Computed values

We ran r²SCAN on a calcium dopant on a gallium site neighboring a beryllium dopant on a gallium site in β-gallia (charge 0, at a 6-fold site of Ga and a 4-fold site of Ga, C1 symmetry, atom: the defect's O, with 1 O, 1 Be, 1 Ga and 1 Ca as neighbours) and found that its maximum eigenvalue of the atom's 3×3 on-site Hessian block (all other atoms frozen) is 23.5 eV/Å², its intermediate principal value of the onsite force-constant tensor Φ_ii (all other atoms clamped) is 11.4 eV/Å² and its self-force constant along the softest principal axis with the rest of the lattice frozen is 4.50 eV/Å².

When Be on Ga's site next to F on N's site in wurtzite GaN (P63mc) (charge +1, Cs symmetry, atom: the defect's F, with 3 Ga and 1 Be as neighbours) is calculated with r²SCAN, the maximum eigenvalue of the atom's 3×3 on-site Hessian block (all other atoms frozen) is 5.35 eV/Å², the intermediate principal value of the onsite force-constant tensor Φ_ii (all other atoms clamped) is 4.87 eV/Å² and the self-force constant along the softest principal axis with the rest of the lattice frozen is 3.43 eV/Å².

We ran r²SCAN on a phosphorus dopant on a silicon site neighboring a magnesium dopant on a silicon site in 4H-carborundum (4H polytype, charge 0, C1 symmetry, atom: the defect's P, with 4 C as neighbours) and found that its maximum eigenvalue of the atom's 3×3 on-site Hessian block (all other atoms frozen) is 35.9 eV/Å², its intermediate principal value of the onsite force-constant tensor Φ_ii (all other atoms clamped) is 29.2 eV/Å² and its self-force constant along the softest principal axis with the rest of the lattice frozen is 28.8 eV/Å².

When a titanium dopant on an aluminum site neighboring a silicon dopant on an aluminum site in AlN (aluminium nitride) (charge +1, C1 symmetry, atom: the defect's Si, with 4 N as neighbours) is calculated with r²SCAN, the maximum eigenvalue of the atom's 3×3 on-site Hessian block (all other atoms frozen) is 33.8 eV/Å², the intermediate principal value of the onsite force-constant tensor Φ_ii (all other atoms clamped) is 31.2 eV/Å² and the self-force constant along the softest principal axis with the rest of the lattice frozen is 29.7 eV/Å².

We ran r²SCAN on a nitrogen interstitial neighboring a sulfur substitutional in Si (elemental silicon) (charge 0, Cs symmetry, atom: the defect's N, with 3 Si as neighbours) (remark: a nearby empty level may soften the modes too much; may depend on the cell's size and k-points) and found that its maximum eigenvalue of the atom's 3×3 on-site Hessian block (all other atoms frozen) is 46.6 eV/Å², its intermediate principal value of the onsite force-constant tensor Φ_ii (all other atoms clamped) is 16.9 eV/Å² and its self-force constant along the softest principal axis with the rest of the lattice frozen is 3.26 eV/Å².

When a titanium dopant on a hafnium site neighboring a nitrogen dopant on an oxygen site in HfZrO4 (hafnium zirconate) (Pc) (polar orthorhombic phase, Hf and Zr in alternate (001) planes, charge +3, at a 3-fold site of O, C1 symmetry, atom: the defect's N, with 2 O, 1 Ti and 1 Hf as neighbours) is calculated with r²SCAN, the maximum eigenvalue of the atom's 3×3 on-site Hessian block (all other atoms frozen) is 31.3 eV/Å², the intermediate principal value of the onsite force-constant tensor Φ_ii (all other atoms clamped) is 18.1 eV/Å² and the self-force constant along the softest principal axis with the rest of the lattice frozen is 16.9 eV/Å².